## alpha-Al2O3 (space group R-3c, #167), Ca-on-Al substitution adjacent to a Ca-on-Al substitution, charge -1, spin 1/2, about C1 symmetry, nucleus: Ca with 6 O at 2.05 to 2.40 Å, part of the defect, 2.22 Å from the atom with the most spin
DD-PBE0 on HSE06 geometries results
⁴³Ca nuclear quadrupole coupling constant: -5.50 MHz
spin-up minus spin-down electron count in the atom's Voronoi cell: -0.006 electrons

## monoclinic HfO2, Ca-on-Hf substitution adjacent to Cu in an interstitial position, charge 0, spin 1/2, about C1 symmetry, nucleus: Ca with 7 O at 2.19 to 2.40 Å and 1 Cu at 2.52 Å, part of the defect, 2.52 Å from the atom with the most spin
r²SCAN on HSE06 geometries results
⁴³Ca nuclear quadrupole coupling constant: 1.29 MHz
spin-up minus spin-down electron count in the atom's Voronoi cell: -0.003 electrons

## cubic Y2O3 (space group Ia-3), Ca on Y's site next to Hf on Y's site, charge -1, spin 1/2, on the Y site with 6 O at a mean 2.28 Å and the Y site with 6 O at a mean 2.28 Å, about C1 symmetry, nucleus: Ca with 6 O at 2.35 to 2.46 Å, part of the defect, 5.4 Å from the atom with the most spin
DD-PBE0 on HSE06 geometries results
⁴³Ca nuclear quadrupole coupling constant: -4.24 MHz
spin-up minus spin-down electron count in the atom's Voronoi cell: 0.000 electrons

## wurtzite GaN, B-on-Ga substitution adjacent to a Ca-on-Ga substitution, charge 0, spin 1/2, about Cs symmetry, nucleus: Ca with 4 N at 2.22 to 2.29 Å, part of the defect, 3.14 Å from the atom with the most spin
r²SCAN on HSE06 geometries results
⁴³Ca nuclear quadrupole coupling constant: -1.77 MHz
spin-up minus spin-down electron count in the atom's Voronoi cell: 0.000 electrons